Relaxed structures from a DFT study of interstitial Be at the P core of the 30° Shockley partial in InP (F-43m)

They can include metastable forms and reference structures, such as a clean host or a free molecule. Learned potentials proposed many of the starting structures, and made any amorphous part.

The defect in the dipole's cell (BeIn288P288, charge -1, net moment 1 μB), relaxed in r2SCAN:
577
Lattice="22.3452 -20.4671 0.9988 21.172 20.4671 -0.9253 0 0 16.707" pbc="T T T"
P 13.005 9.791 -0.41
In 27.554 7.225 -0.254
P 27.52 9.782 -0.251
In 15.434 10.631 -0.277
In 29.916 10.658 -0.334
P 17.896 6.386 -0.233
P 25.148 6.378 -0.196
In 20.314 7.228 -0.194
P 20.289 9.785 -0.206
In 22.703 10.635 -0.199
P 15.465 13.193 -0.248
P 22.709 13.193 -0.156
In 17.89 14.041 -0.168
In 25.118 14.049 -0.188
In 25.222 3.822 -0.138
P 17.959 16.598 -0.071
P 25.158 16.607 -0.1
In 15.778 0.427 0.016
In 20.382 17.467 -0.044
P 13.394 -0.444 0.072
In 27.996 -2.979 0.231
In 13.504 -3.005 0.267
P 32.975 -3.74 0.367
In 11.164 -6.482 0.488
In 32.949 -6.32 0.481
P 11.144 -3.944 0.495
Be 9.982 -0.657 0.455
P 8.739 -7.267 0.633
In 6.388 -2.988 0.767
In 35.415 -2.928 0.851
P 6.523 -0.421 0.938
In 4.142 0.444 1.005
P 42.935 -0.442 1.121
In 40.549 0.427 1.179
P 35.615 -0.396 1.285
P 4.413 2.996 1.254
In 6.858 3.836 1.32
P 6.922 6.397 1.423
In 35.925 3.883 1.523
P 35.972 6.433 1.563
In 9.362 7.207 1.607
P 11.887 2.932 1.718
P 33.52 3.127 1.692
In 31.148 7.29 1.706
P 31.132 9.835 1.736
In 11.795 10.675 1.66
In 14.305 3.829 1.835
P 14.245 6.387 1.758
P 28.764 6.388 1.829
In 16.671 7.23 1.846
P 16.656 9.788 1.821
In 26.314 10.627 1.845
P 19.189 2.978 1.943
In 28.827 3.828 1.889
P 21.528 6.379 1.901
In 23.939 7.225 1.893
P 23.905 9.78 1.886
In 19.076 10.635 1.881
P 19.095 13.193 1.923
P 26.303 13.18 1.889
In 21.511 14.048 1.942
P 31.262 -0.454 1.977
P 26.429 2.971 1.955
In 21.6 3.824 1.962
P 21.57 16.606 2.036
In 23.984 17.476 2.012
P 16.959 -0.429 2.131
P 24.179 -0.44 2.103
In 19.353 0.427 2.101
In 26.577 0.417 2.068
In 12.286 0.442 2.206
P 19.523 -17.481 2.304
In 21.93 -16.617 2.26
P 22.004 -14.059 2.34
In 24.419 -13.206 2.348
In 21.996 -6.391 2.335
P 21.93 -3.836 2.255
In 17.095 -2.983 2.275
In 24.342 -2.991 2.264
In 33.505 0.661 2.334
In 17.201 -13.192 2.4
P 17.204 -10.639 2.426
P 24.444 -10.647 2.373
In 19.611 -9.792 2.375
In 26.865 -9.803 2.419
P 19.585 -7.237 2.352
P 26.856 -7.244 2.382
In 14.753 -6.401 2.43
P 14.7 -3.846 2.362
P 29.232 -3.838 2.353
In 31.651 -2.951 2.392
In 29.279 -6.395 2.457
P 9.972 -0.614 2.457
P 31.728 -10.682 2.555
In 12.377 -9.816 2.553
P 12.359 -7.269 2.582
P 34.163 -7.217 2.597
In 9.959 -3.157 2.634
In 7.533 -6.444 2.74
In 36.597 -6.398 2.828
P 7.541 -3.897 2.826
P 36.656 -3.84 2.922
In 39.103 -3.01 3.024
In 7.737 0.471 3.05
P 2.981 -0.431 3.099
P 39.361 -0.461 3.249
In 0.59 0.435 3.159
In 36.972 0.37 3.358
P 8.107 2.983 3.419
P 37.096 2.954 3.575
P 10.58 6.323 3.72
In 34.774 7.273 3.664
In 10.587 3.737 3.752
In 32.38 3.988 3.807
P 32.345 6.516 3.798
In 13 7.216 3.829
P 13.007 9.791 3.768
In 29.926 10.654 3.842
P 17.895 6.383 3.946
In 27.557 7.236 3.92
P 27.524 9.79 3.925
In 15.432 10.638 3.9
P 15.457 13.202 3.929
P 15.546 2.975 3.956
P 30.036 2.968 3.963
In 17.963 3.827 4.017
In 25.218 3.823 4.035
P 25.152 6.38 3.979
In 20.313 7.227 3.984
P 20.289 9.784 3.97
In 22.703 10.635 3.979
P 22.713 13.193 4.021
In 17.883 14.044 4.013
In 25.123 14.05 3.993
In 30.123 0.389 4.104
P 22.817 2.972 4.058
P 17.946 16.601 4.118
P 25.171 16.608 4.08
In 20.369 17.469 4.135
P 27.734 -0.451 4.192
P 20.578 -0.433 4.189
In 15.766 0.43 4.221
In 22.972 0.419 4.178
P 23.129 -17.473 4.343
In 25.552 -16.613 4.348
In 20.714 -2.985 4.334
P 13.384 -0.449 4.324
In 18.314 -16.629 4.402
P 25.629 -14.054 4.436
In 20.796 -13.208 4.434
P 23.21 -7.242 4.431
In 18.375 -6.391 4.44
P 18.313 -3.837 4.362
P 25.565 -3.845 4.372
In 27.984 -2.993 4.415
P 18.389 -14.066 4.475
In 28.056 -13.209 4.507
P 20.814 -10.649 4.461
P 28.09 -10.644 4.518
In 15.999 -9.795 4.522
In 23.227 -9.799 4.457
P 15.973 -7.243 4.507
In 25.628 -6.4 4.459
P 32.987 -3.73 4.541
In 13.507 -3.003 4.458
P 13.599 -10.651 4.617
In 30.519 -9.797 4.626
P 30.532 -7.222 4.564
In 11.15 -6.436 4.69
In 32.951 -6.313 4.657
P 11.134 -3.885 4.74
P 8.741 -7.266 4.814
In 6.411 -3.001 4.954
In 35.452 -2.972 5.022
P 6.597 -0.441 5.13
In 33.588 0.654 5.131
In 4.205 0.441 5.191
P 42.887 -0.438 5.298
In 40.496 0.427 5.376
P 4.425 2.996 5.432
P 35.83 -0.474 5.488
In 6.869 3.833 5.511
P 6.926 6.395 5.6
In 35.95 3.891 5.677
P 35.979 6.438 5.736
In 9.364 7.207 5.786
In 11.794 10.675 5.836
P 11.857 2.898 5.889
P 33.562 3.103 5.864
P 14.236 6.365 5.935
In 31.141 7.296 5.907
P 31.131 9.836 5.921
In 14.278 3.796 6.015
In 28.816 3.831 6.03
P 28.758 6.39 6.002
In 16.66 7.221 6.021
P 16.651 9.782 5.995
In 26.315 10.627 6.023
P 19.198 2.979 6.119
P 26.42 2.971 6.128
In 21.606 3.825 6.14
P 21.531 6.38 6.077
In 23.942 7.225 6.068
P 23.907 9.78 6.063
In 19.073 10.629 6.056
P 19.094 13.186 6.096
P 26.307 13.179 6.069
In 21.509 14.046 6.115
P 31.466 -0.383 6.181
P 21.567 16.603 6.206
In 23.979 17.477 6.183
P 17.007 -0.436 6.291
P 24.153 -0.444 6.289
In 19.387 0.429 6.27
In 26.541 0.417 6.266
In 21.921 -16.616 6.436
P 21.926 -3.837 6.435
In 17.109 -2.989 6.448
In 24.337 -2.993 6.444
In 12.056 0.365 6.378
P 19.51 -17.48 6.48
P 22 -14.057 6.516
In 24.416 -13.201 6.524
P 24.446 -10.642 6.548
P 19.584 -7.237 6.531
In 21.993 -6.392 6.513
P 14.723 -3.86 6.534
P 29.258 -3.815 6.527
In 17.207 -13.189 6.574
P 17.204 -10.636 6.604
In 19.611 -9.791 6.553
In 26.869 -9.797 6.598
P 26.865 -7.235 6.559
In 14.765 -6.41 6.603
In 29.289 -6.378 6.633
In 31.68 -2.906 6.568
P 31.728 -10.683 6.733
In 12.385 -9.845 6.717
P 12.381 -7.307 6.73
P 34.16 -7.217 6.774
In 7.537 -6.436 6.923
In 9.944 -3.064 6.875
In 36.594 -6.403 7.017
P 7.544 -3.896 7.023
P 36.643 -3.846 7.128
In 39.081 -2.994 7.209
P 2.966 -0.429 7.244
In 0.584 0.439 7.308
In 7.731 0.417 7.283
P 10.005 -0.618 7.544
P 39.3 -0.442 7.46
In 36.911 0.454 7.606
P 8.091 2.958 7.602
P 37.095 3.008 7.764
In 34.768 7.258 7.843
In 10.568 3.722 7.919
P 10.577 6.314 7.897
P 13.005 9.788 7.943
In 32.363 3.899 7.956
P 32.354 6.451 7.965
In 12.994 7.212 8.001
In 29.915 10.65 8.02
P 15.554 2.971 8.126
P 29.997 2.998 8.13
P 17.897 6.386 8.12
In 27.554 7.222 8.1
P 20.287 9.784 8.147
P 27.519 9.777 8.102
In 15.432 10.629 8.076
P 15.463 13.191 8.105
In 30.175 0.452 8.211
P 22.82 2.971 8.239
In 17.964 3.83 8.188
In 25.223 3.822 8.216
P 25.148 6.377 8.158
In 20.314 7.228 8.159
In 22.701 10.634 8.154
P 22.706 13.19 8.198
In 17.886 14.04 8.185
In 25.114 14.048 8.166
P 27.782 -0.435 8.341
P 17.953 16.597 8.281
P 25.149 16.602 8.255
In 20.374 17.467 8.307
P 13.465 -0.463 8.401
P 20.568 -0.433 8.383
In 15.81 0.425 8.364
In 22.962 0.418 8.371
P 23.127 -17.471 8.515
In 25.552 -16.61 8.521
P 18.311 -3.838 8.546
P 25.575 -3.836 8.547
In 20.712 -2.986 8.515
In 18.325 -16.617 8.585
P 25.628 -14.051 8.609
In 20.798 -13.203 8.611
P 20.817 -10.644 8.638
In 23.23 -9.795 8.634
P 23.214 -7.237 8.607
In 18.371 -6.393 8.621
In 25.632 -6.393 8.634
In 13.514 -3.01 8.622
In 27.995 -2.979 8.585
P 18.391 -14.056 8.655
In 28.058 -13.216 8.684
P 28.09 -10.65 8.695
In 15.992 -9.801 8.702
P 15.969 -7.248 8.69
P 30.528 -7.224 8.742
P 32.974 -3.74 8.72
P 13.591 -10.661 8.801
In 30.517 -9.798 8.801
In 11.179 -6.529 8.842
In 32.949 -6.319 8.834
P 11.194 -4.021 8.856
P 8.745 -7.279 8.989
In 6.374 -2.97 9.124
In 35.415 -2.927 9.204
P 6.45 -0.418 9.319
In 4.104 0.456 9.37
P 42.919 -0.441 9.464
In 40.537 0.428 9.527
P 35.618 -0.396 9.638
P 4.407 3.003 9.613
In 6.867 3.814 9.686
P 6.923 6.382 9.782
In 35.926 3.882 9.879
P 35.972 6.432 9.922
P 33.52 3.126 10.046
In 9.36 7.205 9.957
In 11.794 10.674 10.012
P 11.885 2.913 10.054
P 14.244 6.378 10.107
In 31.147 7.284 10.059
P 31.133 9.826 10.089
P 9.892 -0.632 10.168
In 14.292 3.814 10.18
In 28.827 3.825 10.243
P 28.763 6.384 10.183
In 16.666 7.225 10.197
In 23.939 7.225 10.246
P 16.654 9.785 10.174
P 23.906 9.78 10.239
In 19.073 10.632 10.234
In 26.314 10.628 10.197
P 26.307 13.181 10.239
P 31.263 -0.454 10.331
P 19.192 2.978 10.294
P 26.428 2.97 10.31
In 21.601 3.824 10.315
P 21.529 6.379 10.253
P 19.09 13.19 10.276
In 21.505 14.045 10.293
In 12.18 0.376 10.432
In 26.578 0.416 10.424
P 21.557 16.602 10.389
In 23.968 17.472 10.358
P 16.979 -0.432 10.483
P 24.18 -0.44 10.463
In 19.365 0.428 10.46
In 21.925 -16.614 10.612
P 21.932 -3.836 10.613
In 17.104 -2.985 10.63
In 24.343 -2.991 10.62
P 19.518 -17.48 10.657
P 22.001 -14.056 10.693
In 24.417 -13.203 10.7
P 24.443 -10.645 10.725
In 19.611 -9.793 10.73
P 19.586 -7.237 10.71
P 26.855 -7.243 10.736
In 21.996 -6.391 10.69
P 14.716 -3.854 10.716
P 29.231 -3.838 10.706
In 31.651 -2.951 10.745
In 33.507 0.66 10.689
In 17.2 -13.193 10.755
P 17.204 -10.639 10.783
In 26.864 -9.801 10.772
In 14.76 -6.406 10.784
In 29.278 -6.394 10.811
P 31.726 -10.683 10.908
In 12.385 -9.845 10.909
P 12.379 -7.307 10.933
In 9.953 -3.062 10.877
P 34.162 -7.217 10.95
In 7.536 -6.429 11.085
In 36.596 -6.399 11.181
P 7.554 -3.888 11.167
P 36.655 -3.84 11.276
In 39.102 -3.01 11.379
P 2.923 -0.434 11.442
In 7.869 0.39 11.353
In 0.549 0.441 11.511
P 39.361 -0.461 11.604
In 36.973 0.37 11.713
P 8.121 2.938 11.775
P 37.095 2.953 11.931
In 34.775 7.273 12.025
In 10.581 3.734 12.072
P 10.584 6.32 12.068
P 13.007 9.792 12.12
In 32.38 3.988 12.162
P 32.346 6.516 12.153
In 13.001 7.217 12.174
In 29.924 10.651 12.19
P 15.542 2.975 12.302
P 30.037 2.968 12.318
P 17.894 6.381 12.298
P 25.151 6.378 12.333
In 20.311 7.225 12.336
In 27.556 7.234 12.273
P 20.288 9.782 12.323
P 27.523 9.788 12.277
In 15.432 10.639 12.252
In 22.701 10.633 12.331
P 15.456 13.202 12.282
In 25.118 14.047 12.337
P 22.815 2.971 12.413
In 17.961 3.824 12.366
In 25.217 3.822 12.389
P 22.709 13.19 12.372
In 17.882 14.043 12.367
P 25.161 16.604 12.424
P 27.736 -0.451 12.549
In 15.732 0.427 12.535
In 22.969 0.419 12.538
In 30.124 0.389 12.46
P 17.944 16.601 12.473
In 20.366 17.468 12.49
P 13.342 -0.456 12.579
P 20.574 -0.434 12.554
P 23.12 -17.47 12.696
In 25.544 -16.606 12.699
P 18.313 -3.837 12.723
P 25.566 -3.844 12.727
In 20.714 -2.986 12.691
In 18.312 -16.629 12.757
P 18.389 -14.066 12.831
P 25.625 -14.048 12.79
In 20.796 -13.208 12.788
P 20.814 -10.649 12.816
In 23.227 -9.799 12.812
P 23.21 -7.242 12.786
In 18.375 -6.39 12.798
In 25.628 -6.399 12.813
In 13.499 -3.006 12.793
In 27.985 -2.993 12.77
In 28.055 -13.208 12.855
P 28.09 -10.644 12.87
In 15.999 -9.794 12.88
P 15.973 -7.242 12.868
P 30.532 -7.223 12.918
P 32.987 -3.73 12.895
P 13.6 -10.652 12.985
In 30.52 -9.798 12.978
In 11.147 -6.442 13.001
In 32.952 -6.314 13.01
P 11.121 -3.891 12.983
P 8.738 -7.269 13.158
In 6.396 -2.997 13.277
In 35.453 -2.972 13.377
P 6.536 -0.434 13.398
In 4.161 0.448 13.503
In 33.59 0.653 13.487
P 42.881 -0.439 13.664
In 40.491 0.426 13.736
P 35.832 -0.474 13.844
P 4.421 2.997 13.78
In 6.871 3.833 13.832
P 6.925 6.394 13.949
In 35.951 3.892 14.034
P 35.98 6.439 14.097
In 9.365 7.203 14.132
P 11.875 2.942 14.234
P 33.563 3.103 14.219
In 11.794 10.674 14.188
P 14.242 6.383 14.287
In 31.142 7.3 14.26
P 16.654 9.787 14.348
P 31.13 9.842 14.274
In 14.3 3.823 14.364
In 28.816 3.833 14.384
P 21.528 6.377 14.43
P 28.759 6.392 14.356
In 16.668 7.228 14.374
In 23.939 7.222 14.421
P 23.903 9.777 14.416
In 19.076 10.631 14.41
In 26.312 10.622 14.375
P 19.096 13.189 14.449
P 26.297 13.174 14.417
P 31.468 -0.382 14.535
P 19.191 2.977 14.472
P 26.42 2.972 14.482
In 21.602 3.821 14.493
In 21.511 14.047 14.468
In 23.983 17.478 14.529
P 16.957 -0.431 14.634
P 24.153 -0.444 14.646
In 19.353 0.425 14.621
In 26.541 0.418 14.621
P 21.572 16.604 14.56
In 12.193 0.439 14.659
P 19.508 -17.481 14.835
In 21.918 -16.615 14.791
P 21.927 -3.838 14.792
In 17.096 -2.983 14.799
In 24.338 -2.994 14.8
P 22 -14.056 14.871
In 17.207 -13.189 14.93
In 24.415 -13.2 14.879
P 24.446 -10.641 14.903
In 19.612 -9.791 14.908
In 26.868 -9.795 14.949
P 19.584 -7.237 14.888
P 26.866 -7.234 14.912
In 21.994 -6.392 14.869
P 14.703 -3.848 14.884
P 29.259 -3.815 14.881
In 31.681 -2.906 14.922
P 17.205 -10.636 14.961
In 14.755 -6.403 14.955
In 29.291 -6.378 14.986
P 31.728 -10.686 15.086
In 12.377 -9.819 15.074
P 12.36 -7.272 15.079
P 34.16 -7.218 15.127
In 9.925 -3.164 15.11
P 9.918 -0.607 15.163
In 7.526 -6.452 15.265
In 36.594 -6.403 15.371
P 7.519 -3.907 15.353
P 36.644 -3.846 15.483
In 7.628 0.477 15.518
In 39.083 -2.995 15.566
P 2.979 -0.428 15.595
In 0.592 0.437 15.668
P 39.302 -0.443 15.822
P 8.092 2.973 15.945
In 36.913 0.452 15.963
P 37.096 3.006 16.119
In 34.765 7.271 16.197
In 10.578 3.727 16.271
In 32.364 3.903 16.31
P 10.578 6.315 16.251
P 32.354 6.456 16.319
In 12.997 7.216 16.356
P 15.549 2.975 16.482
P 29.998 3.001 16.483
In 17.964 3.829 16.543
In 30.176 0.454 16.564
P 22.817 2.97 16.592
P 20.553 -0.434 16.728
P 27.784 -0.434 16.694
In 22.951 0.417 16.721
P 23.129 -17.472 16.867
In 18.326 -16.618 16.941
In 25.553 -16.612 16.869
P 18.3 -3.834 16.897
P 25.577 -3.837 16.901
In 20.705 -2.985 16.867
P 18.393 -14.058 17.009
P 25.628 -14.053 16.963
In 20.8 -13.204 16.967
In 28.056 -13.212 17.03
P 20.819 -10.645 16.993
P 28.09 -10.647 17.046
In 23.232 -9.796 16.989
P 15.962 -7.241 17.042
P 23.216 -7.238 16.961
In 18.367 -6.39 16.973
In 25.634 -6.393 16.988
In 15.99 -9.796 17.055
P 30.529 -7.226 17.095
P 13.585 -10.643 17.155
In 30.518 -9.799 17.153
